Calculated properties

At the SOGGA level, the (100) tetragonal Heusler FeRh2Sn surface (8.2 Å thin film) shows a density of electronic states g(E) within roughly 0.2 eV on either side of the Fermi level of 0.935 states/eV per atom and a maximum site-projected spin moment of 3.224 Bohr magnetons. According to GGA-PBEsol, GeMn3Si (R-3m, rhombohedral) has a ΔHf of -0.23 eV/atom.